Calculations on the reaction Br2* → 2 Br* on Si-terminated tetragonal MoSi2(112) with harmonic transition-state theory on optB88-vdW//rev-vdW-DF2 (remark: the same calculation in rev-vdW-DF2 missed its lab check on barriers; the path may rise further; only an estimate, as no saddle converged) yield a lg(k_fwd/s⁻¹) at 200 °C of 12.0, a lg(k_fwd/s⁻¹) at 300 °C of 12.1, a lg(k_fwd/s⁻¹) at 400 °C of 12.1, a common logarithm of the rate constant of the back reaction in s⁻¹ per site, at 300 °C and unit coverages of -10.7 and a log10 γ at 300 °C, γ = reaction probability per gas-surface collision of 0.0.
With optB88-vdW//rev-vdW-DF2, we obtain for the surface reaction Al(CH₃)₃(ads) + RhCl(CO)₂(ads) → Al(CH₃)₃Cl(ads) + Rh(CO)₂(ads) on Al/Rh-terminated RhAl(110) (remark: the same calculation in rev-vdW-DF2 missed its lab check) an activation barrier with respect to the separately adsorbed reactants of 0.25 eV.